formula  space group  case  functional  work function [eV]
CaEuAgSi3  Fmmm  (012) surface  DFT-r2SCAN  3.63
Hg₂Ca₃(310) surface  #127  -  DFT-r2SCAN  3.06
FeCu₃S₄(103) surface  #121  -  DFT-r2SCAN  5.78
GaCo₂Fe₈(001) surface  #12  -  DFT-r2SCAN  4.01
Nb₃TiC₄(201) surface  #65  -  DFT-r2SCAN  3.63
CaIn2P2  P63/mmc  (10-10) surface  r2SCAN+rVV10  3.48
L12 HfAl3  Pm-3m  (221) surface  DFT-r2SCAN  4.21
W₇Ti₈(211) surface  #136  -  DFT-r2SCAN  3.47